DFT results

## TaPtSSe₃ [P3m1]
rVV10 results
remark: without LO-TO splitting
maximum zone-center phonon frequency (no LO-TO splitting): 312 cm-1

## Mg₂Mn₂S₃Te [Cm], magnetic ordering: 120° spiral
LDA+U results
largest local magnetic moment (spin contribution): 4.231 μB
ΔE vs. the calculation with initially parallel spins: -75.56 meV per Mn atom

## LiOsI₆ [R-3m], under 1 GPa
AM05 results
remark: doubtful: the cells may be in different spin or electronic states, so their differences needn't come from the stated change
magnetic moment per atom: 0.28 μB/atom

## KRuO₃ [P2₁/m]
hybrid DFT (HSE06) results
magnetic moment per atom: 0.20 μB/atom

## In3AsS3 [Cm]
DFT (r2SCAN) results
remark: doubtful
hole effective mass (harmonic mean over directions): 0.698 m_e

## Y₂SnC [P6₃/mmc]
TM results
D(E) averaged from about 0.2 eV below to about 0.2 eV above EF: 0.361 states/eV per atom

## Pd₂NiIn [P4/mmm]
r2SCAN+SOC results
calculated bandgap energy: 0.00 eV

## Hf₆RhIn₂ [P-62m]
SevenNet-0 (machine-learned potential) results
remark: without LO-TO splitting
maximum zone-center phonon frequency (no LO-TO splitting): 138 cm-1

## MgZn₂Se₃ [I-4m2]
AM05 results
remark: doubtful: it includes the strain energy of another functional's geometry
heat of formation: -0.85 eV per atom

## LaFBr₂ [R3m]
r2SCAN+D3(BJ) results
hole effective mass (harmonic mean over directions): 0.950 m_e

## HgZn3SSe3 [Cm]
PET-OMat-S (machine-learned potential) results
average volume per atom: 24.3 A^3/atom

## LaSm₃N₄ [Pm-3m], -1.2% uniaxial deformation along [110]
PET-OMat-S (machine-learned potential) results
average volume per atom: 16.8 A^3/atom

## Ni8Bi2P [Immm]
PET-OMat-S (machine-learned potential) results
incompressibility: 131 GPa

## La₂Y₃LuO₉ [P3m1], (10-10)-plane biaxial strain: +0.8%
DFT (r2SCAN) results
strain energy: 0.498 meV per atom
mean in-plane normal stress in the tension-positive convention: 0.824 GPa

## Sr₄Hf₃O₁₀ [I4/mmm]
TASK results
hole effective mass (harmonic mean over directions): 1.428 m_e

## C₆H₅NO₃ [P2₁/m], under 1 GPa
vdW-DF3-opt1 results
hole effective mass (harmonic mean over directions): 2.445 m_e

## MnAu4CuGa2 [P4/mmm]
DFT (LDA) results
remark: not the ground state
magnetic moment per atom: 0.47 μB/atom

## AuAgCo6In4 [P3m1]
vdW-DF2 results
D(E) averaged from about 0.4 eV below to about 0.4 eV above EF: 1.133 states/eV per atom
spin polarization around the Fermi energy: -59.33 %
largest local magnetic moment (spin contribution): 1.647 μB

## Na₂CuBr₄ [Cmmm]
DFT (PBEsol) results
remark: without LO-TO splitting
maximum zone-center phonon frequency (no LO-TO splitting): 204 cm-1

## ZnPb4S4Se [P1]
DFT (PBEsol) results
hole effective mass (harmonic mean over directions): 0.259 m_e

## GaAl₃PAs₃ [P3m1]
DFT (PBEsol) results
heat of formation: -0.43 eV per atom

## BaPd₂O₄ [P2₁/m]
MACE-MPA-0 (machine-learned potential) results
average volume per atom: 14.9 A^3/atom

## ZnAl₄Sb₄Te [R3m]
PET-OMAD-S (machine-learned potential) results
minimum optical phonon frequency ω_min at the Γ point (imaginary modes negative): 35.11 cm-1

## V₆CrRu [Cmmm]
SevenNet-l3i5 (machine-learned potential) results
remark: without LO-TO splitting
maximum zone-center phonon frequency (no LO-TO splitting): 280 cm-1